- β-SiC, Ta interstitial: HSE06 (remark: a lower state may be missing; this method missed its lab check) highest stable charge 5 e, lowest stable charge 0.00 e
- an isolated pair of neutral Mn and La atoms, lowest electronic state found, relative to the separate atoms: scalar-relativistic LDA (remark: not checked against measurements) interaction energy (0.7 Å apart) 638.7 eV, interaction energy (0.8 Å apart) 380.2 eV, interaction energy (0.9 Å apart) 223.4 eV, interaction energy (1 Å apart) 131.1 eV, interaction energy (1.1 Å apart) 77.15 eV, interaction energy (1.2 Å apart) 44.85 eV
- tetragonal Ru<sub>2</sub>Al<sub>3</sub> [I4/mmm], Cl bound to the Al vacancy, energetically preferred Al site, Cl adjacent to 4 Ru and 5 Al, includes forming the vacancy, chlorine uptake from HCl giving off H<sub>2</sub>, removed atom going to pure aluminum: r²SCAN (remark: not checked against measurements) solution energy (without zero-point energy) 3.92 eV, solution energy (with zero-point energy) 3.93 eV
- Pca2₁ HfO<sub>2</sub> with 3.12% Ba on cation sites, compensated by vacancies on 1.56% of O sites, one Hf<sub>31</sub>BaO<sub>63</sub> quasi-random supercell as a single-domain (111) film, equibiaxial strain of -3%, Voigt axes set with 1 on the long axis and 3 on the polarization vector counted from the fluorite structure: PBEsol (remark: not checked against measurements) piezoelectric constant d33,f of a clamped film (along its normal) -4.12 pm/V